First-principles data

1. clean NiSi(010) with adsorbed WF₆, face indexed in Pnma with b the shortest axis, coverage 0.89 per nm², reacted: split into WF5 (on Si) and F (on Si), 1 W-F bond opened: r2SCAN+rVV10 (remark: not checked against measurements; the thin slab distorts; the surface is metastable, as it has a lower form; other products may be lower) reactive chemisorption energy, gas-phase reference (negative = exothermic) -2.31 eV
2. amorphous HfO2 with 6.7 OH per nm², reaction C3H7Cl2Si* + H2O → C3H8Cl2OSi + H* at a full inhibitor layer of trichloro(propyl)silane (bound by Si(nPr)Cl3 + H* → SiC3H7Cl2* + HCl; 2.5 per nm²), 1.19 nm² cell: ωB97M-V//r2SCAN+rVV10 (remark: r2SCAN+rVV10 missed its lab check on layers' densities and losses; a higher saddle may lie on the way; a lower path may exist; one patch of a glass that a learned potential made; other bonds change too) transition-state energy relative to the adsorbed state 1.69 eV, ETS relative to the separated reactants 0.88 eV